DFT results

According to r2SCAN+SOC, a neutral Ti vacancy (next to 2 In and 10 Ti) in Ti5In (P-62m) (36-atom cell) has a near-Fermi-level density of states (DOS, window half-width ≈ 0.4 eV) of 1.018 states/eV per atom.